Computed values

| Formula | Case | Method | Remark | Shortest bond from adsorbate Ru to surface Ru [Å] | Shortest bond from adsorbate C to surface Ru [Å] | Longest C-C bond length within the adsorbate [Å] | Longest Ru-C bond length within the adsorbate [Å] | Ru-H bond length within the adsorbate [Å] | C-H bond length within the adsorbate [Å] |
|---|---|---|---|---|---|---|---|---|---|
| Ru(EtCp)2 adsorbed on Ru(10-15) precovered with 5.9 NH per nm² | 1.69 nm² cell | rev-vdW-DF2 | the layer rearranges into a higher form than its reference, and a lower one may exist; an adsorbate's ring lies on the surface, and has nearly left its metal; an adsorbed state may be short-lived; the search may have missed a lower arrangement of the layer | 2.56 | 2.11 | 1.54 | 2.33 | 1.83 | 1.16 |